Q: What does r2SCAN+rVV10 give for RuO4 adsorbed on a full inhibitor layer of butyltrihydroxysilane (bound by Si(nBu)(OH)3 → SiC4H11O3* + ½ H2; 5.6 per nm²) on clean (100)-oriented TiN surface (1.78 nm² cell) (remark: not checked against measurements)?
A: The ΔE_ads for the molecularly adsorbed state (negative = stable) is -0.63 eV.

Task: estimate the transition-state theory on HSE06-D3(BJ)//r2SCAN+rVV10 result for the reaction O-H* + HfCpCl3 → O-Hf(C5H5)Cl2* + HCl (HfCpCl3 = trichloro(cyclopentadienyl)hafnium) at a full inhibitor layer of acetylacetone (enol) (bound by Hacac + OH* → C5H7O2* + H2O; 3.3 per nm²), less one molecule per cell, on amorphous HfO2 with 6.7 OH per nm² (1.19 nm² cell, gas at 10 Pa) (remark: not checked against measurements; from a constrained structure, not a true saddle; one patch of a glass that a learned potential made; the inhibitors move aside, over an unknown barrier; the true top may be higher; with estimated vibrations).
Answer: log10(r_net / s⁻¹) per site at 150 °C, competing reactions neglected -6.2, log10(r_net / s⁻¹) per site at 250 °C, competing reactions neglected -5.6 and log10(r_net / s⁻¹) per site at 350 °C, competing reactions neglected -5.1